DFT results

## orthorhombic SnIrY (0 0 1) surface (Pnma, orthorhombic), 11.9 Å thin film
HSE12s results
workfunction: 3.37 eV

## tetragonal SnTaTi2 (1 1 0) surface (P4/mmm, tetragonal), 9.6 Å thin film
DFT-LDA results
workfunction: 4.68 eV

## Rh2B (Pnnm), (001) surface, 6.3 Å film
DFT (PBEsol) results
workfunction: 5.09 eV

## tetragonal InTa3 (1 1 0) surface (P4/mmm, tetragonal), 12.1 Å thin film
DFT (r2SCAN) results
workfunction: 4.78 eV

## tetragonal InAu2Lu2 (1 0 0) surface (P4/mbm, tetragonal), 7.7 Å thin film
rMS-RPBEl results
workfunction: 3.57 eV

## tetragonal Zn5NbZr4 (1 1 0) surface (P4/mmm, tetragonal), 7.1 Å thin film
r2SCAN+SOC results
workfunction: 4.16 eV

## ZrSnTe4 (Imma), (110) surface, 14.0 Å film
OFR2 results
workfunction: 5.28 eV

## RuPdGa2, (110) film, about 9 Å thick, with Al for the outermost Ga
hybrid DFT (HSE06) results
remark: doubtful
workfunction: 4.83 eV

## monoclinic NiFe5 (0 1 0) surface (C2/m, monoclinic), 14.6 Å thin film
hybrid DFT (HSE06) results
remark: not the ground state; doubtful
workfunction: 3.66 eV

## rhombohedral CuNi2Y (11-20) surface (R-3m, rhombohedral), 6.1 Å thin film
SOGGA results
workfunction: 4.12 eV

## L21 AlTiZr2 (1 1 0) surface, 4.8 Å thin film
r2SCAN+D3(BJ)-ATM results
workfunction: 3.64 eV

## monoclinic Ga4Co2Zr3 (1 1 0) surface (C2/m, monoclinic), 14.9 Å thin film
BEEF-vdW results
workfunction: 4.13 eV